Calculated properties

r²SCAN+rVV10 gives Hg2Zn2Te3S (C2) an E_form of -0.4 eV atom⁻¹.
r²SCAN+rVV10 gives cubic antiperovskite Ca3PN an E_form of -1.3 eV atom⁻¹.